Relaxed structures from a DFT study of the gas-phase protolysis ScBr3 + CH3CH2OH → Sc(CH3CH2O)Br2 + HBr

They can include metastable forms and fragments. Learned potentials proposed many of the starting structures.

A free molecule (2 Br, 2 C, 5 H, 1 O and 1 Sc atoms, singlet), relaxed in ωB97X-D3(BJ):
11
pbc="F F F"
Sc 0.088 -2.227 0.663
Br -0.184 -4.405 -0.431
Br 0.605 -1.95 3.042
C 0.063 1.661 0.083
H -0.668 1.615 0.905
H -0.018 2.647 -0.4
H 1.072 1.567 0.514
C -0.194 0.554 -0.927
H -1.202 0.652 -1.367
H 0.532 0.605 -1.757
O -0.093 -0.719 -0.325

The reactants' complex (3 Br, 2 C, 6 H, 1 O and 1 Sc atoms, singlet), relaxed in ωB97X-D3(BJ):
13
pbc="F F F"
Sc -0.186 -1.422 1.416
Br -2.386 -2.185 2.167
Br 0.955 -2.842 -0.211
Br 1.246 -0.267 3.014
C 1.017 1.069 -0.636
H 1.501 1.579 -1.481
H 1.625 0.184 -0.391
H 1.009 1.748 0.229
C -0.388 0.675 -1.032
H -0.995 1.552 -1.301
H -0.39 -0.047 -1.864
O -1.03 0.04 0.115
H -1.979 -0.083 -0.025

The reactants' complex (3 Br, 2 C, 6 H, 1 O and 1 Sc atoms, singlet), relaxed in ωB97X-D3(BJ):
13
pbc="F F F"
Sc -0.551 -0.285 1.919
Br -2.396 1.303 1.839
Br -0.994 -2.531 2.781
Br 1.652 0.646 2.418
C 0.111 1.1 -1.171
H 0.643 1.606 -1.991
H 0.364 1.627 -0.238
H -0.972 1.187 -1.347
C 0.54 -0.347 -1.118
H 0.312 -0.874 -2.057
H 1.612 -0.448 -0.887
O -0.21 -1.011 -0.056
H -0.11 -1.973 -0.09
